HfSi4C5 (R3m) by PET-OMat-S (machine-learned potential) -> stiffness matrix element C11 377.2 GPa, stiffness matrix element C12 101.2 GPa, stiffness matrix element C13 63.94 GPa, stiffness matrix element C33 454.3 GPa, stiffness matrix element C44 -81.35 GPa